the gas-phase dissociative ionization e⁻ + ZnMe(OCH2CF3) → ZnMe⁺ + OCH2CF3 + 2 e⁻ by PBE0-D3(BJ)//ωB97X-D3(BJ) (remark: not checked against measurements) => minimum energy thermochemically required for the reaction at 0 K 11.09 eV
the gas-phase dissociative ionization e⁻ + SiCl2(py) → SiCl(py)⁺ + Cl + 2 e⁻, py: pyridine by B2GP-PLYP-D3(BJ)//ωB97X-D3(BJ) (remark: not checked against measurements) => minimum energy thermochemically required for the reaction at 0 K 9.90 eV
gas-phase dissociative electron attachment e⁻ + tBuSH → tBu + SH⁻, parent molecule: tert-butanethiol by ωB97M-V//ωB97X-D3(BJ) (remark: not checked against measurements) => minimum energy thermochemically required for the reaction at 0 K 0.78 eV
gas-phase DI channel e⁻ + SF4Br → 2e⁻ + SF4⁺ + Br by PBE0-D3(BJ)//ωB97X-D3(BJ) (remark: not checked against measurements; a species has a lower, rearranged form; the neutral has a lower form) => minimum energy thermochemically required for the reaction at 0 K 11.03 eV
gas-phase dissociative electron attachment e⁻ + isoprene → CH3C(CH2)CCH2 + H⁻, parent molecule: 2-methyl-1,3-butadiene by CCSD(T)//ωB97X-D3(BJ) (remark: not checked against measurements) => minimum energy thermochemically required for the reaction at 0 K 3.63 eV
electron-induced heterolytic cleavage TaF4Cl → TaF3Cl⁺ + F⁻ in the gas phase by ωB97M-V//ωB97X-D3(BJ) (remark: not checked against measurements) => minimum energy thermochemically required for the reaction at 0 K 10.05 eV
the gas-phase dissociative electron attachment e⁻ + dmae → CH2NMe2⁻ + HCHO, parent molecule: 2-dimethylaminoethoxyl radical by B2GP-PLYP-D3(BJ)//ωB97X-D3(BJ) (remark: not checked against measurements) => minimum energy thermochemically required for the reaction at 0 K 0.40 eV
gas-phase dissociative electron attachment e⁻ + GeHEt3 → GeHEt2 + C2H5⁻ by B2GP-PLYP-D3(BJ)//ωB97X-D3(BJ) (remark: not checked against measurements) => minimum energy thermochemically required for the reaction at 0 K 3.55 eV
gas-phase dissociative electron attachment e⁻ + ZnMe(OEt) → Zn(OEt) + CH3⁻ by r2SCAN-D4//ωB97X-D3(BJ) (remark: not checked against measurements) => minimum energy thermochemically required for the reaction at 0 K 3.13 eV
process e⁻ + Ca(O2CH)2 → Ca(O2CH) + O2CH⁻ (dissociative attachment, gas phase) by CCSD(T)//ωB97X-D3(BJ) (remark: not checked against measurements) => minimum energy thermochemically required for the reaction at 0 K 2.39 eV
reaction Mo(CO)4(NH3)(g) + e⁻ → Mo(CO)3(NH3)(g) + CO⁺(g) + 2e⁻ by ωB97M-V//ωB97X-D3(BJ) (remark: not checked against measurements) => minimum energy thermochemically required for the reaction at 0 K 15.66 eV
the gas-phase ion-pair formation e⁻ + AlCl3(NHMe2) → AlCl2(NHMe2)⁺ + Cl⁻ + e⁻ by CCSD(T)//ωB97X-D3(BJ) (remark: not checked against measurements) => minimum energy thermochemically required for the reaction at 0 K 7.73 eV
dissociative electron attachment to gas-phase SnH3F yielding H⁻ and SnH2F by B2GP-PLYP-D3(BJ)//ωB97X-D3(BJ) (remark: not checked against measurements) => minimum energy thermochemically required for the reaction at 0 K 2.60 eV
ionizing electron collision that splits a free ScS molecule to give S + Sc⁺ + 2e by r2SCAN-D4//ωB97X-D3(BJ) (remark: not checked against measurements; an electronic state is unsure) => minimum energy thermochemically required for the reaction at 0 K 11.46 eV
dissociative electron attachment to gas-phase IrI3 yielding I⁻ and IrI2 by ωB97M-V//ωB97X-D3(BJ) (remark: not checked against measurements; a ground state's spin is unsure) => minimum energy thermochemically required for the reaction at 0 K -1.73 eV
the gas-phase dissociative ionization e⁻ + InMe2(iBu) → InMe(iBu)⁺ + CH3 + 2 e⁻ by r2SCAN-D4//ωB97X-D3(BJ) (remark: not checked against measurements) => minimum energy thermochemically required for the reaction at 0 K 8.02 eV
the gas-phase dissociative electron attachment e⁻ + SnH2Ph → SnH2 + Ph⁻ by PBE0-D3(BJ)//ωB97X-D3(BJ) (remark: not checked against measurements) => minimum energy thermochemically required for the reaction at 0 K 1.25 eV
gas-phase EI fragmentation pathway Ir(C2H4)(CO) + e⁻ → [Ir(C2H4)]⁺ + CO + 2e⁻ by PBE0-D3(BJ)//ωB97X-D3(BJ) (remark: not checked against measurements) => minimum energy thermochemically required for the reaction at 0 K 10.01 eV
gas-phase ion-pair formation e⁻ + Hf(OEt) → Hf⁺ + OEt⁻ + e⁻ by r2SCAN-D4//ωB97X-D3(BJ) (remark: not checked against measurements; an atom's spin-orbit lowering may be too small) => minimum energy thermochemically required for the reaction at 0 K 10.15 eV
gas-phase dissociative electron attachment e⁻ + P(vinyl) → P⁻ + C2H3 by PBE0-D3(BJ)//ωB97X-D3(BJ) (remark: not checked against measurements) => minimum energy thermochemically required for the reaction at 0 K 2.87 eV
gas-phase dissociative ionization e⁻ + CuCp(PH3) → Cu(PH3) + Cp⁺ + 2 e⁻ by r2SCAN-D4//ωB97X-D3(BJ) (remark: not checked against measurements) => minimum energy thermochemically required for the reaction at 0 K 11.83 eV
process BOBr(g) + e⁻ → BO(g) + Br⁺(g) + 2e⁻ by B2GP-PLYP-D3(BJ)//ωB97X-D3(BJ) (remark: not checked against measurements) => minimum energy thermochemically required for the reaction at 0 K 16.01 eV
gas-phase dissociative ionization e⁻ + IrCp(CO)(NCMe) → IrCp(NCMe) + CO⁺ + 2 e⁻, NCMe: acetonitrile by B2GP-PLYP-D3(BJ)//ωB97X-D3(BJ) (remark: not checked against measurements) => minimum energy thermochemically required for the reaction at 0 K 17.13 eV
gas-phase dissociative electron attachment e⁻ + Hf(OiPr)4 → Hf(OiPr)3⁻ + OiPr by B2GP-PLYP-D3(BJ)//ωB97X-D3(BJ) (remark: not checked against measurements) => minimum energy thermochemically required for the reaction at 0 K 4.94 eV
gas-phase dissociative ionization e⁻ + TaCl(OMe) → Ta(OMe)⁺ + Cl + 2 e⁻ by ωB97M-V//ωB97X-D3(BJ) (remark: not checked against measurements; a ground state's spin is unsure; spin-contaminated) => minimum energy thermochemically required for the reaction at 0 K 12.07 eV
the gas-phase dissociative electron attachment e⁻ + Zn(OH) → Zn + OH⁻ by PBE0-D3(BJ)//ωB97X-D3(BJ) (remark: not checked against measurements) => minimum energy thermochemically required for the reaction at 0 K 0.19 eV
gas-phase dissociative ionization e⁻ + AlMe(NH2)2 → Al(NH2)2 + CH3⁺ + 2 e⁻ by B2GP-PLYP-D3(BJ)//ωB97X-D3(BJ) (remark: not checked against measurements) => minimum energy thermochemically required for the reaction at 0 K 13.33 eV
gas-phase EI fragmentation pathway B(CF3)Cl2 + e⁻ → [BCl2]⁺ + CF3 + 2e⁻ by CCSD(T)//ωB97X-D3(BJ) (remark: not checked against measurements) => minimum energy thermochemically required for the reaction at 0 K 11.65 eV
dissociative electron attachment to gas-phase VOBr yielding VBr⁻ + O by r2SCAN-D4//ωB97X-D3(BJ) (remark: not checked against measurements; a ground state's spin is unsure) => minimum energy thermochemically required for the reaction at 0 K 5.55 eV
gas-phase dissociative ionization e⁻ + BMe2(SiCl3) → BMe(SiCl3)⁺ + CH3 + 2 e⁻ by ωB97M-V//ωB97X-D3(BJ) (remark: not checked against measurements) => minimum energy thermochemically required for the reaction at 0 K 11.29 eV
gas-phase dissociative ionization e⁻ + Rh(MeCp)(C2H4) → Rh(C2H4) + MeCp⁺ + 2 e⁻ by r2SCAN-D4//ωB97X-D3(BJ) (remark: not checked against measurements; a ground state's spin is unsure) => minimum energy thermochemically required for the reaction at 0 K 11.12 eV
gas-phase dissociative ionization e⁻ + nOctSH → CH3CH2CH2CH2CH2CH2CH2CH2S⁺ (rearranged) + H + 2 e⁻, parent molecule: 1-octanethiol by r2SCAN-D4//ωB97X-D3(BJ) (remark: not checked against measurements) => minimum energy thermochemically required for the reaction at 0 K 10.00 eV